Calculated properties

[r2SCAN+rVV10] SiH(NMe2)3 adsorbed on fluorinated monoclinic HfO2(-111), with 18.3 F per nm², 0.76 intact molecules per nm² (remark: the surface is metastable, as it has a lower form; a bond of the surface opens): shortest interfacial N-Hf bond, adsorbate N to substrate Hf = 2.33 angstrom, maximum adsorption-induced Si–N bond length change = 0.081 angstrom, maximum adsorption-induced C–N bond length change = 0.049 angstrom, maximum adsorption-induced Si–H bond length change = -0.022 angstrom
[rev-vdW-DF2] NH2 adsorbate on the Hf/N-terminated HfN(100) facet (remark: the program warned about an electronic state): nearest-neighbour N_ads–Hf_surf distance = 2.35 angstrom, d_N–H of the adsorbed species = 1.03 angstrom
[rev-vdW-DF2] SiH2N(CH3)2/HfSi(210) (Si termination, lattice parameters b < c < a): nearest-neighbour N_ads–Hf_surf distance = 2.37 angstrom, shortest bond from adsorbate Si to surface Si = 2.33 angstrom, nearest-neighbour Si_ads–Hf_surf distance = 2.79 angstrom, nearest-neighbour H_ads–Hf_surf distance = 2.10 angstrom, maximum C-N bond length within the adsorbate = 1.49 angstrom, d_N–Si of the adsorbed species = 1.82 angstrom